Calculated properties

Q: What does a fit to the RPA's screening (on r²SCAN's bands) give for antiperovskite Mg3SbN?
A: The range-separation parameter μ is 1.23 Å⁻¹.